DFT results

| Compound | Case | Theory | Remark | Segregation energy relative to a substitutional site in bulk Ir (negative = favorable segregation) [eV] |
|---|---|---|---|---|
| Al in the Σ5 (001) twist grain boundary of FCC Ir | segregation site: most open Ir, boundary area per solute atom = 0.74 nm² | r2SCAN meta-GGA | this method missed its lab check | -0.04 |